{"formula": "non-crystalline InGaZnO4 formed by cooling at 270 kelvin per picosecond", "case": "O atom (bonded to 2 In and 2 Zn; 3.61 Å from the defect) at an O vacancy holding one H (charge +1; as H on metal; the missing O was bonded to 1 In and 2 Zn; nearest metals Zn at 1.8 Å, In at 2.2 Å, Zn at 2.3 Å, In at 2.8 Å and Ga at 3.1 Å)", "xc": "HSE06 on r²SCAN geometries", "remark": "such values missed their lab check; a learned potential made the glass; includes a lasting rearrangement of the glass; the sign means little, as η is near 1", "electric quadrupole coupling constant C_Q of the O-17 nucleus [MHz]": 4.28}